Computed values

Compound & System & Theory & Remark & Arrhenius activation energy of the reaction from the adsorbed state (250 °C) [eV] & Log10 of the rate constant of the reaction from the adsorbed state in s⁻¹ (250 °C) & Log10 of the reverse rate constant in s⁻¹ (250 °C) & Log10 of the reaction probability per collision (250 °C) \\
\hline
a-SiO$_2$ with a surface OH coverage of 4.1 per nm² & reaction O-H* + InMe3 → O-InMe2* + CH4 (InMe3 = trimethylindium) at a full inhibitor layer of (dimethylamino)trimethylsilane (bound by SiMe3(NMe2) + H* → SiC3H9* + C2H7N; 2.8 per nm²), cell footprint 1.45 nm², gas pressure set to 10 Pa & transition-state theory on optB88-vdW//r2SCAN+rVV10 & not checked against measurements; one patch of a glass that a learned potential made; the slab has a lower form; with estimated vibrations & 1.28 & -2.9 & -4.1 & -13.2 \\